DFT results

Formula, Symmetry, System, Theory, Remark, Result
hydroxylated m-ZrO2(-111) slab carrying 4.5 bridging OH per nm², -, "reaction O-H* + Zr(NMe2)4 → O-Zr(NMe2)3* + HNMe2 (Zr(NMe2)4 = tetrakis(dimethylamido)zirconium), cell footprint 1.33 nm², gas pressure set to 10 Pa", transition-state theory on rev-vdW-DF2//r2SCAN+rVV10, this method missed its lab check on sticking probabilities; a lower path may exist; includes a rearrangement of the surface, "log10(net TOF / s⁻¹) at 150 °C, without competing reactions 4.2; log10(net TOF / s⁻¹) at 250 °C, without competing reactions 4.1; log10(net TOF / s⁻¹) at 350 °C, without competing reactions 4.1; log10(net TOF / s⁻¹) at 450 °C, without competing reactions 4.1"
gas-phase conversion of SiH2Cl2 to SiH2ClI via protonolysis by HI with release of HCl, -, -, PW6B95-D3(BJ)//ωB97X-D3(BJ), the same calculation in ωB97M-V missed its lab check on activation energies, activation enthalpy at 298 K relative to the separated reactants on the singlet surface 143.9 kJ mol⁻¹
baddeleyite-type HfO2, -, "fluorine–nitrogen complex (F_O–N_O), ground-state configuration in each charge state", DFT-r2SCAN, one charge would lose its carrier to a band; not checked against measurements, "(0/1-) thermodynamic transition level above the valence band edge 4.80 eV; pressure dependence of the (0/-1) level above E_V, d(E_T − E_V)/dP 18 meV/GPa; pressure coefficient of the (0/-1) transition level relative to the conduction band, as depth below the CBM -13 meV/GPa"
Si4O5N2 film on the Si(001) substrate, -, mean line of the regular N atoms inside the amorphous Si4O5N2 in a stack, PBEsol on HSE06 geometries, one small model of the interface, std. dev. over atoms of the initial-state N 1s BE shift 0.24 eV
V_O in a-Ga-Zn-O (Ga:Zn = 1:1), -, "number of atoms: 162, sample index: 3", DFT-r2SCAN, a learned potential made the glass; not checked against measurements, "migration energy for long-range transport measured from the global-minimum site, charge state +2 1.54 eV"
alpha-AlF3, -, aluminum-site ruthenium, DFT-HSE06, -, "PL FWHM (300 K, hole capture, initial charge -1) 0.79 eV"
the gas-phase reaction InCl(OiPr)2 → InCl(OiPr) + OiPr, -, -, a collision-limit estimate on ωB97M(2)//PBE0-D3(BJ), not checked against measurements, log10 of the upper limit to the high-pressure-limit rate constant (s⁻¹) at 200 °C -13.4; log10 of the upper limit to the high-pressure-limit rate constant (s⁻¹) at 300 °C -7.5; log10 of the upper limit to the high-pressure-limit rate constant (s⁻¹) at 400 °C -3.4
O-site vacancy in the amorphous phase of Ga2O3, -, site-averaged value, DFT-HSE06, a learned potential made the glass; not checked against measurements, "lowest single-hop barrier, charge +2, vacancy moving 0.59 eV"
amorphous Ga-Zn oxide (Ga:Zn = 1:2), -, "Ga atom (bonded to 4 O at 1.81 to 1.94 Å), defect-free, quenched sample 1", r2SCAN with semicore states, such values missed their lab check; a learned potential made the glass, ⁷¹Ga quadrupolar coupling constant C_Q -20.8 MHz
dissociation of an isolated C2H5F molecule into C2H5 and F⁻ upon capture of a free electron, -, parent molecule: fluoroethane, PBE0-D3(BJ)//ωB97X-D3(BJ), not checked against measurements, thermochemical threshold at 0 K 1.47 eV
"amorphous mixed oxide of indium, gallium and zinc in the atomic proportions 2:2:1", -, "In atom (bonded to 6 O; 2.54 Å from the defect) at interstitial H (charge +1; as a hydroxyl; nearest metals Ga at 2.4 Å, In at 2.5 Å, Ga at 2.7 Å, Ga at 2.8 Å and In at 3.2 Å)", DFT-r2SCAN, "not checked against measurements; a learned potential made the glass; without the cell's charged background, about 0.2 eV higher per unit of positive charge; with the core hole its sign may differ", initial-state chemical shift of the In 1s binding energy from its mean in the defect-free film 0.24 eV; initial-state ΔBE(In 1s) vs. the same atom without the defect 0.01 eV
reaction Al(CH3)2* + CoCl2* → Al(CH3)2Cl* + CoCl* on the Al/Co-terminated CoAl(110) surface, -, -, harmonic transition-state theory on RPBE//rev-vdW-DF2, "the saddle has no imaginary mode on a rigid slab; close to its periodic image, so may depend on the cell's size; a lower path, on which other bonds change too, may exist; the barrier may be too low, as DFT didn't follow the whole path", base-10 logarithm of the per-site forward rate constant in s⁻¹ at 200 °C and unit coverages 7.2; base-10 logarithm of the per-site forward rate constant in s⁻¹ at 300 °C and unit coverages 8.0; base-10 logarithm of the per-site forward rate constant in s⁻¹ at 400 °C and unit coverages 8.5
hexagonal NbN, "P-6m2, no. 187", "vacancy-mediated migration of copper, substituting for N, as a complex with a vacant N site", DFT-r2SCAN, this method missed its lab check, activation energy for diffusion with a frozen-in vacancy concentration 2.23 eV
Si, -, "arsenic–selenium complex (As_Si–Se_Si), net spin moment: 0 μB for charge +1, 1 μB for charge 0", HISS, this method missed its lab check, (1+/0) thermodynamic transition level above the valence band edge 1.29 eV; (1+/0) thermodynamic transition level below the conduction band edge 0.13 eV
amorphous-phase InGaZnO4, -, "Zn atom (bonded to 4 O; 3.61 Å from the defect) at an O vacancy (charge 0; the missing O was bonded to 3 In and 1 Zn; nearest metals In at 1.3 Å, In at 2.1 Å, Zn at 2.2 Å, In at 2.9 Å and Ga at 3.0 Å)", HSE06 on r2SCAN geometries, "such values missed their lab check; a learned potential made the glass; the sign means little, as η is near 1", ⁶⁷Zn quadrupole coupling constant (C_Q) -11.9 MHz
gas-phase reaction MnBr2 → MnBr + Br, -, -, ωB97M(2)//PBE0-D3(BJ), -, enthalpy of bond dissociation at 298 K 378.0 kJ mol⁻¹